GGA-PBE run on Hf₂TaNi₂Si₃ (Cm), -1.6% biaxial strain in the (001) plane finished: electronic density of states near the Fermi level (within about 0.4 eV) = 0.431 states/eV per atom
LDA run on Sn₅CdO₆ (Pmm2), +0.5% biaxial strain in the (001) plane (remark: doubtful) finished: electronic density of states near the Fermi level (within about 0.4 eV) = 0.129 states/eV per atom
revPBE+D3(BJ) run on Sn₃SiTe₈ (P3̄m1) finished: electronic density of states near the Fermi level (within about 0.4 eV) = 0.528 states/eV per atom
GGA-PBE run on SnSi6C4Ge3 (R3m) finished: electronic density of states near the Fermi level (within about 0.4 eV) = 0.256 states/eV per atom